Simulation summary

harmonic transition-state theory on optB88-vdW//rev-vdW-DF2 gives the reaction MoO(acac)2(OH)* → MoO2(acac)2* + H* on Mo(111) (acac: acetylacetonate) (remark: the same calculation in rev-vdW-DF2 missed its lab check on barriers; close to its periodic image, so may depend on the cell's size; the barrier may be far too high, as the path may not begin at the reactant's lowest pose) a log10(k_1/s⁻¹), forward step, T = 200 °C of -3.3, a log10(k_1/s⁻¹), forward step, T = 300 °C of -0.4 and a log10(k_1/s⁻¹), forward step, T = 400 °C of 1.6.